Computed values

At the HSE06 level, LaTlSeTe (R3m) shows an E_form of -1.48 eV per atom. According to MACE-MPA-0 (machine-learned potential), HfZr2VS8 (C222) has an E_form of -1.18 eV per atom. At the optPBE-vdW level, CaMgGa2Al (I-4m2) shows an E_form of -0.39 eV per atom. At the PBEsol level, Sc3Co2Al4 (P-6) (spins ferromagnetic) shows a computed VBM–CBM gap of 0.00 eV.